Calculated properties

Calculations on an anatase TiO<sub>2</sub> supercell of 8 formula units with 1 Ti replaced by Ba and 1 O vacancy (stress-free P1 cell, most stable atomic arrangement found, axes from the ideal anatase lattice (a ≤ b), evaluated for a single domain at 0 K with strain clamped) with GGA-PBEsol (remark: the same calculation in r2SCAN+rVV10 missed its lab check; the anatase cell is probably only metastable; the anatase cell is partly reconstructed; functionals give different space groups; the cell is polar, so this may be a frozen ferroelectric's response) yield a permittivity between fields of ±1 MV/cm (along a) of 81.5, a polarization induced by 1 MV/cm (along a, in the stiffer sense) of 6.30 μC/cm², an energy density stored at 1 MV/cm (along a, in the stiffer sense) of 2.28 J/cm³, a polarization induced by 1 MV/cm (along a, in the softer sense) of 7.95 μC/cm² and an energy density stored at 1 MV/cm (along a, in the softer sense) of 2.45 J/cm³.
With r²SCAN+rVV10 with PBEsol's Born charges and ε∞, we obtain for Ca-doped rock-salt MgO (1 Ca replacing Mg in 16 formula units) (stress-free, space group Im-3m, pseudocubic axes a ≤ b ≤ c, single domain at 0 K and fixed strain) (remark: not checked against measurements; r2SCAN+rVV10 misses the rise in permittivity seen in real (Be,Mg)O films) a permittivity between fields of ±1 MV/cm (along c) of 10.4, a polarization induced by 1 MV/cm (along c) of 0.83 μC/cm² and an energy density stored at 1 MV/cm (along c) of 0.42 J/cm³.